We ran r2SCAN meta-GGA on NbHfB4 [Immm, #71] and found that its cell volume per atom is 9.5 Å³ per atom.

When 1H-AlCaSi is calculated with r2SCAN meta-GGA, the cell volume per atom is 22.3 Å³ per atom.

We ran r2SCAN meta-GGA on Hf2NiH2 [I4/mmm] and found that its cell volume per atom is 11.6 Å³ per atom.

When SnMoNb [Cmcm, #63] is calculated with r2SCAN meta-GGA, the cell volume per atom is 18.1 Å³ per atom.